| compound | space group | system | theory | remark | result |
|---|---|---|---|---|---|
| AgMn$_{2}$GaTe$_{4}$ (silver manganese gallium telluride) | No. 121 | - | DFT-HSE06 | not the ground state | net magnetic moment 1.2 μB/atom |
| CsKBi3 | Fmmm | - | TPSS | - | theoretical band gap 0.0 eV |
| NaPrRuH$_{6}$ (sodium praseodymium ruthenium hydride) | No. 216 | - | DFT-PBEsol | - | volume 10 Å³/atom |
| Mg-Ti-Ir compound MgTi$_{3}$Ir$_{4}$ | No. 166 | - | SevenNet-0 (machine-learned potential) | - | formation energy -0.8 eV/atom |
| Cu$_{9}$In$_{2}$Ge (copper indium germanide) | No. 123 | under biaxial strain of +1% in the (110) plane | DFT-r2SCAN | - | strain normal to the (110) plane -0.809 % |
| Sr2VPtO6 | Fm-3m | - | DFT-PBEsol | - | volume 12 Å³/atom |
| C$_{6}$FeMnN$_{6}$Rb$_{2}$ | No. 225 | uniaxial strain ∥ [111]: +1% | PET-OMat-S (machine-learned potential) | - | energy relative to the unstrained cell 0.047 meV/atom; uniaxial stress, positive in tension 0.158 GPa |
| U-In compound UIn | No. 123 | - | DFT (LDA) | doubtful | net magnetic moment 0.7 μB/atom |